Crystal, Space group, Case, Theory, Remark, Result
Ga dangling bond (two As and one O neighbours) near the interface of Al2O3 on Ga-terminated GaAs(001), -, "0.8 Å into the GaAs from interface 1, the upper cation-terminated (001) face of GaAs against Al2O3, total charge 0, reaction: Ga• + H2O → Ga-OH + H", RPBE, "one path at one site in one model; the released atom ends up bonded, not free; an end point may not be fully relaxed; not checked against measurements", ΔE_TS vs. DB⁰ + H2O(g) 1.16 eV
Ni substituting for Si at the asymmetric 104° grain boundary (2 -3 5)/(-1 0 -1) in MnP-type NiSi, -, "lowest-energy of the configurations sampled, 3.16 antisite atoms nm⁻²", PBEsol + Landauer transport, the same calculation in r2SCAN missed its lab check on pure metals' clean boundaries; includes any change in the boundary's own structure; a lower structure may exist; may not be converged, ΔRA relative to the clean boundary -0.095 fΩ m²
surface reaction Mo(CH2CHCHCH2)* + O* ⟶ Mo(CH2CHCCH2)* + OH* on the Mo(110) slab, -, -, harmonic transition-state theory on r²SCAN+rVV10//rev-vdW-DF2, the same calculation in rev-vdW-DF2 missed its lab check on barriers, log10 of the forward rate constant in site⁻¹ s⁻¹ at 200 °C and unit coverages -5.4; log10 of the forward rate constant in site⁻¹ s⁻¹ at 300 °C and unit coverages -2.1; log10 of the forward rate constant in site⁻¹ s⁻¹ at 400 °C and unit coverages 0.3
the reaction SiClF3* → SiF3* + Cl* on Si-terminated TaSi2(10-12), -, -, RPBE//rev-vdW-DF2, not checked against measurements, energy of reaction with all species adsorbed separately -0.47 eV
gaseous Mo(SiH3)F5, -, -, PBE0-D3(BJ), -, "Mo-Si internuclear separation (center-ligand) 2.574 Å; shortest center-to-ligand Mo-F distance 1.832 Å; d_max(Mo-F), center to ligand 1.851 Å; IAO atomic charge at the Mo center 1.98 e; Bader partial charge on the Mo centre 2.49 e"
CHOH(ads) → COH(ads) + H(ads) on Si-terminated NiSi2(111), -, -, r²SCAN+rVV10//rev-vdW-DF2, the same calculation in rev-vdW-DF2 missed its lab check, activation energy from the adsorbed reactant 1.54 eV
wurtzite AlN with Gd on 16.7% of the cation sites, -, "(0001) film at 0% biaxial strain, one quasi-random Al40Gd8N48 cell", r²SCAN+rVV10, -, mean basal-plane Born effective charge of Al (⊥ c) 2.59 e; mean c-axis Born effective charge of Al 2.71 e; mean basal-plane Born effective charge of Gd (⊥ c) 3.22 e; mean c-axis Born effective charge of Gd 3.42 e; mean basal-plane Born effective charge of N (⊥ c) -2.70 e; mean c-axis Born effective charge of N -2.83 e
gallium antimonide (GaSb), F-43m, "copper interstitial at an intrinsic-type stacking fault with (111) fault plane, net charge +1 e", PBEsol on r²SCAN geometries, not checked against measurements, "minimum segregation energy over sites in the planar fault, for the side of the polar fault on which the defect has the lower energy, negative if bound to the fault -0.092 eV"
Si(111) with every atop Si site capped by one H atom, -, "ordered monolayer of the alkene C14H28 (Si-H* + R-CH=CH2 → Si-CH2CH2R*, R = dodecyl)", rev-vdW-DF2, this kind of calculation missed its lab check, "packing density with the lowest energy per molecule among 3.13, 3.91 and 5.21 3.91 molecules/nm²"
O vacancy in the interfacial region of orthorhombic Hf0.5Zr0.5O2(100) on amorphous SiO2, -, "3.0 Å into the orthorhombic Hf0.5Zr0.5O2 from interface 1, at a site bonded to 2 Hf + 2 Zr, Fermi level at the VBM of orthorhombic Hf0.5Zr0.5O2, against O2 molecules", HISS, one site in one model; not checked against measurements, formation energy of the +1 charge state 1.85 eV; formation energy of the 0 charge state 6.69 eV; formation energy of the -1 charge state 12.50 eV; formation energy of the -2 charge state 18.58 eV
the gas-phase reaction SiCl3(OiPr) → SiCl3(OH) + propene, -, -, transition-state theory on ωB97M-V//PBE0-D3(BJ), not checked against measurements, base-10 logarithm of the high-pressure limiting rate constant (in s⁻¹) at 200 °C -10.7; base-10 logarithm of the high-pressure limiting rate constant (in s⁻¹) at 300 °C -6.4; base-10 logarithm of the high-pressure limiting rate constant (in s⁻¹) at 400 °C -3.3
Hf0.5Zr0.5O2 (polar orthorhombic Pca2₁) doped with Sc on 6.25% of the cation sublattice and charge-balanced by vacancies on 1.56% of O sites, -, "epitaxial constraint: polar phase (001), biaxial strain +2%, orientation of lowest energy for this phase, 1 SQS, Hf15Zr15Sc2O63", HSE06 on r²SCAN+rVV10 geometries, not checked against measurements, energy referenced to the polar Pca21 film -13.4 meV per formula unit
gaseous GeH2(GeH3), -, name: (germyl)dihydridogermanium, r²SCAN-D4//ωB97X-D3(BJ), not checked against measurements, vertical ionisation energy (VIE) 8.31 eV; adiabatic ionization potential 7.60 eV; vertical electron affinity 1.19 eV; adiabatic electron affinity E_ea 2.04 eV; negative-ion vertical detachment energy 2.67 eV
perovskite-type SrTiO3 with 1 W on the Ti sublattice and 1 vacancy on the Sr sublattice per 4 formula units, -, "energetically preferred among sampled configurations, mechanically free, P1 structure", r²SCAN+rVV10, not checked against measurements, calculated band gap E_g 1.62 eV
CH3Cl adsorbed on the N/Ti-terminated TiN(100) surface, -, -, detailed balance with unit sticking on optB88-vdW//rev-vdW-DF2, the same calculation in rev-vdW-DF2 missed its lab check on binding energies, log10(k_d/s⁻¹) for desorption at 200 °C 10.0; log10(k_d/s⁻¹) for desorption at 300 °C 10.8; log10(k_d/s⁻¹) for desorption at 400 °C 11.3
an α-In2Se3-type monolayer of Ga2Se3, -, "at +4% biaxial strain, uniform polarization reversal at fixed lattice, starting with the fourfold metal below and sixfold above, s is the path length over all atoms", r²SCAN+rVV10, not checked against measurements, energy relative to the start at s = 2.17 Å -40.7 meV per 5-atom cell; energy relative to the start at s = 2.46 Å -43.5 meV per 5-atom cell
initially clean Ge(100)-p(2×2) with buckled dimers after adsorption of 1.6 N atoms per nm², -, 1.28 nm² slab cell, HSE06//r²SCAN+rVV10, "a rebuilt layer, which a real surface needn't reach; r2SCAN+rVV10 missed its lab check on level shifts", E_HOMO of the slab's top half (vs. vacuum level) -5.09 eV; vacuum-referenced CBM projected on the upper half of the slab -4.04 eV
adsorbate-free CoSi2(111) cut to expose an intact Si-Co-Si sandwich layer, -, "Cl atom (in Cl2In; bonded to In) of reacted InCl3 (split into Cl2In (on Co and Si) and Cl (on Co and Si)), 0.91 nm⁻² coverage", PBEsol ΔSCF on r²SCAN+rVV10 geometries, "its lab check passed, but had no case like this; other products may be lower; a charge-transfer final state, so the main line may lie higher", Cl 2p3/2 XPS peak position on a Fermi-referenced binding-energy scale calibrated with one measured line 198.36 eV
bare Cu(111), -, "reaction Et2S → C4H9S* + H* (by C-H scission; Et2S = diethyl sulfide), 0.88 nm² cell", optB88-vdW//r²SCAN+rVV10, not checked against measurements, "energy of the adsorbed products relative to the separated reactants, with surface annealing -0.19 eV"
gas-phase fragmentation of MoOFCl⁺ to F⁺ and neutral MoOCl, -, -, ωB97M-V//ωB97X-D3(BJ), not checked against measurements, fragmentation energy at 0 K 13.59 eV
"MIM structure with a monoclinic HfO2(010) dielectric, TiN(001) electrodes and 7.5 × 10¹⁴ cm⁻² of excess O", -, Hf atom (bonded to 7 O at 2.01 to 2.23 Å; 3.4 Å from the defect's centre; 3.7 Å into the monoclinic HfO2(010) from the electrode's outer plane) at La on Hf's site (3.0 Å into the monoclinic HfO2(010) from the electrode's outer plane) in a stack, r²SCAN ΔSCF, atoms' shifts narrowly missed their lab check; one small model of the interface; includes a wider rearrangement of the stack; the frozen core made Hf's shifts 21% too large in test molecules, ΔE_B(Hf 4f) relative to the same atom in the defect-free system -0.71 eV
amorphous SiBCN with 8% H (modelled as Si28B24N54C8H10), -, "reaction Si-C + NH3 → Si-NH2 + H-C of one molecule with one Si-C bond, at one 1.93 Å bond picked for a low transition state, with the attacked Si bonded to 3 N and 1 C, and the leaving C to 2 B and 2 Si at angles of 95°, 112° and 129° to the bond", transition-state theory on r²SCAN+rVV10, not checked against measurements; the glass is a bond-switching model; this glass's gap and easiest reactions may be those of defects; may be several orders of magnitude too high; no tunnelling or back reaction, "log10 of the reaction rate constant k in s⁻¹ at 25 °C, starting from the molecular precursor state beside the bond -6.8; common logarithm of the rate per bond in s⁻¹ at sorption equilibrium with 1 bar of gas at 25 °C -6.8"
"monoclinic (P21/c) Hf0.5Zr0.5O2 with Y on 6.25% of the cation sites, compensating vacancies on 1.56% of the O sites and uncompensated vacancies on 1.56% of the O sites", -, "stress-free, one quasi-random Hf15Zr15Y2O62 cell", r²SCAN+rVV10, not checked against measurements; a structure wasn't relaxed in its final electronic state, shortest lattice parameter of the pseudocubic cell 5.138 Å; length of the middle pseudocubic axis 5.213 Å; longest edge of the pseudocubic cell 5.299 Å
amorphous In-Ga-Zn oxide (In:Ga:Zn = 3:1:1), -, "O atom (of a hydroxyl; neighbours Zn at 2.14 Å (which has 4 O), In at 2.16 Å (6 O), In at 2.22 Å (6 O); H at 1.005 Å; 1.0 Å from the defect) at interstitial H (charge -1; as a hydroxyl; nearest metals Zn at 2.5 Å, Ga at 2.5 Å, Zn at 2.5 Å, In at 2.6 Å and In at 2.8 Å)", HSE06 ΔSCF on r²SCAN geometries, "a learned potential made the glass; it may ionize in a larger cell; metals trap two of the electrons, and in HSE06 such forms are almost never as stable as charge +1; includes a lasting rearrangement of the glass; without the cell's charged background, about 0.2 eV higher per unit of positive charge", O 1s core-level shift (CLS) from the mean O binding energy in the pristine film 0.71 eV
Ruddlesden-Popper phase Sr5Ti4O13, -, "(001) film at -1% biaxial strain, space group Ccce", PBEsol, not checked against measurements, "lowest Γ-point optical phonon frequency (44-atom cell, no LO-TO splitting) 55 cm^-1; frequency of the highest zone-center optical mode (44 atoms per cell, no LO/TO splitting) 838 cm^-1"
gallium nitride (GaN), -, "iron–vacancy defect pair (FeGa–VN), charge +2, spin 2, about Cs symmetry, nucleus: Ga with 4 N at 1.92 to 1.95 Å, 3.24 Å from the atom with the most spin", HSE06, the isotropic part lacks core polarization, ⁶⁹Ga A-tensor eigenvalue of least magnitude 13.5 MHz; intermediate-magnitude principal value of the ⁶⁹Ga hyperfine tensor 13.9 MHz; ⁶⁹Ga A-tensor eigenvalue of largest magnitude 17.4 MHz
amorphous Si2N2O, -, "reaction Si-O + HCl → Si-Cl + H-O of one molecule with one Si-O bond, at one 1.63 Å bond picked for a low transition state, with the attacked Si bonded to 3 O and 1 N, and the leaving O to 2 Si at an angle of 122° to the bond", rev-vdW-DF2 on r²SCAN+rVV10 geometries, not checked against measurements; a learned potential made the glass, energy of the pre-reaction complex relative to the gas-phase molecule and the bare glass 0.01 eV
reaction Pt(cyclo[CH2CH2CHCHCH2CHCHCH])(CH3)2* → Pt(CH3)2* + cyclo[CH2CH2CHCHCH2CHCHCH]* on Si-terminated PtSi(011) (axes b < a < c), -, -, RPBE//rev-vdW-DF2, the saddle is mainly another motion than the bond's breaking, activation energy from the adsorbed reactant 0.98 eV
amorphous form of Ga2O3, -, "O atom (bonded to 3 Ga; 2.96 Å from the defect) at an O vacancy (charge +2; the missing O was bonded to 3 Ga; nearest metals Ga at 2.1 Å, Ga at 2.1 Å, Ga at 2.3 Å, Ga at 2.7 Å and Ga at 3.1 Å)", LAK on r²SCAN geometries, such values missed their lab check; a learned potential made the glass, ¹⁷O C_Q 5.77 MHz
Fd-3m Ge_(1−x)Sn_x with x = 1.85% (8.1×10²⁰ substitutional Sn atoms per cm³), -, "neutral dopants on a regular lattice, r2SCAN cell of the dopant-free crystal, SOC off, L valley used for the CBM", HSE06 on r²SCAN geometries, this method missed its lab check; the band edge that is followed isn't the host's outermost in this method, calculated shift in bandgap energy from the undoped to the doped crystal (host-like band edges) -0.006 eV
single Ni atom on freestanding 1T-PtSe2 monolayer with one Se vacancy in the top Se layer, -, -, RPBE on r²SCAN+rVV10 geometries, not checked against measurements, "crossing barrier from the upper face to the lower face, with the landed adatom as initial state 1.37 eV"
Si3Ge (P-4m2) with a substitutional B concentration of 2.5×10²⁰/cm³ (2.08% of Ge lattice sites), -, "periodically doped ordered alloy, neutral impurities, r2SCAN cell parameters from before doping, excluding SOC", r2SCAN, not checked against measurements, ε_v − ε_F 0.145 eV; E_C − E_F 0.697 eV